Computed values

## SiOC(CF3)(CHC(CF3)(O))* → hfac* + Si* on the Ru(0001) surface, hfac: hexafluoroacetylacetonate
harmonic transition-state theory on RPBE//rev-vdW-DF2 results
log10 of the rate constant of the forward reaction in s⁻¹ at 200 °C: 7.3
log10 of the rate constant of the forward reaction in s⁻¹ at 300 °C: 8.3
log10 of the rate constant of the forward reaction in s⁻¹ at 400 °C: 9.0
log10 of the reverse rate coefficient in s⁻¹ per surface site at 300 °C, for unit coverages of the reacting species: 8.3